First-principles data

WMoSe3Te (P3m1), -1.6% uniaxial strain along [0001] / PBE+D3(BJ) / mean transverse normal strain: 0.119 %
orthorhombic intermetallic NiCuAl₂ (Imm2), [001] axis strained uniaxially by +1% / PBEsol (remark: doubtful) / mean transverse normal strain: -0.268 %
rhombohedral Zr₃Si₃N₈ (R3̄m), [112̄0] axis strained uniaxially by +0.5% / PBEsol / mean transverse normal strain: -0.168 %
tetragonal ordered In₀.₄Ga₀.₆As (I4̄m2), [110] axis strained uniaxially by +0.75% / PBEsol / mean transverse normal strain: -0.249 %
wurtzite GaSb (P6₃mc), [112̄0] axis strained uniaxially by +2.4% / PBEsol / mean transverse normal strain: -0.564 %
rhombohedral cesium manganese chloride (CsMnCl₃) (R3̄m), [11̄00] axis strained uniaxially by -3% / PBEsol (remark: not the ground state) / mean transverse normal strain: 0.819 %
tetragonal intermetallic IrAl₂ (P4/mmm), [110] axis strained uniaxially by +0.5% / PBEsol / mean transverse normal strain: -0.177 %
tetragonal lead cadmium fluoride (PbCdF₄) (P4/mmm), [110] axis strained uniaxially by -1.5% / PBE / mean transverse normal strain: 0.427 %
Ti2Sn2S7Se (P3m1), +2.4% uniaxial strain along [1-100] / PBE+D3(BJ) / mean transverse normal strain: -0.520 %
trigonal indium gallium aluminum antimonide (InGa₂Al₃Sb₆) (P31m), [0001] axis strained uniaxially by -3.6% / PBE / mean transverse normal strain: 0.735 %
rhombohedral titanium carbide (Ti₈C₅) (R3̄m), [0001] axis strained uniaxially by -0.75% / PBE / mean transverse normal strain: 0.138 %
tetragonal intermetallic FePt₂Ni (P4/mmm), [001] axis strained uniaxially by +1% / PBEsol / mean transverse normal strain: -0.332 %
hexagonal ordered W₀.₅Mo₀.₅Te₂ (P6̄m2), [11̄00] axis strained uniaxially by +0.8% / rVV10 / mean transverse normal strain: -0.164 %
wurtzite HgS, [112̄0] axis strained uniaxially by -2.4% / PBE / mean transverse normal strain: 0.841 %
rhombohedral InGa₄P₃As₂ (R3m), [0001] axis strained uniaxially by +2% / PBE / mean transverse normal strain: -0.352 %
trigonal hafnium platinum selenide (HfPt₂Se₆) (P3̄m1), [11̄00] axis strained uniaxially by -1% / PBE+D3(BJ) / mean transverse normal strain: 0.328 %
trigonal intermetallic CoAg₂Cu₅ (P3m1), [11̄00] axis strained uniaxially by -0.75% / PBE / mean transverse normal strain: 0.254 %
AlInSb2 (P-4m2), +0.75% uniaxial strain along [001] / LDA / mean transverse normal strain: -0.255 %
hexagonal NbSSe (P6̄m2), [0001] axis strained uniaxially by +1.5% / PBE+D3(BJ) / mean transverse normal strain: -0.078 %
hexagonal close-packed Zn, [0001] axis strained uniaxially by -1% / PBE / mean transverse normal strain: 0.062 %
Pb3SnTi2O9 (Cm), +1% uniaxial strain along [010] / LDA (remark: doubtful: the cell may not be fully relaxed) / mean transverse normal strain: -0.275 %
tetragonal lead tin titanium oxide (Pb₂SnTiO₆) (P4mm), [110] axis strained uniaxially by -1.2% / PBE / mean transverse normal strain: 0.779 %
trigonal AlB₂P₃ (P3m1), [0001] axis strained uniaxially by +0.5% / PBE / mean transverse normal strain: -0.091 %
hexagonal WSTe (P6̄m2), [11̄00] axis strained uniaxially by +3% / PBE+D3(BJ) / mean transverse normal strain: -0.575 %
trigonal magnesium cadmium zinc oxide (MgCdZnO₃) (P3m1), [11̄00] axis strained uniaxially by -1.5% / PBE / mean transverse normal strain: 0.486 %
trigonal intermetallic MnFe₂Ni₉ (P3̄m1), [11̄00] axis strained uniaxially by +1.5% / PBEsol / mean transverse normal strain: -0.402 %
hexagonal barium sulfide (BaS) (P6₃/mmc), [11̄00] axis strained uniaxially by +1.6% / PBEsol / mean transverse normal strain: -0.452 %
rhombohedral Al₂NP (R3m), [11̄00] axis strained uniaxially by -1% / PBEsol / mean transverse normal strain: 0.273 %
tetragonal LaB₂C₂ (P4/mbm), [110] axis strained uniaxially by +0.5% / PBEsol / mean transverse normal strain: -0.117 %
beta-Si₃N₄, [0001] axis strained uniaxially by +3% / PBEsol / mean transverse normal strain: -0.572 %
NdMn2Si2 (I4/mmm), +1.5% uniaxial strain along [110] / PBEsol / mean transverse normal strain: -0.311 %
tetragonal Cd₄SnSiO₈ (I4̄), [001] axis strained uniaxially by +1.5% / PBEsol / mean transverse normal strain: -0.592 %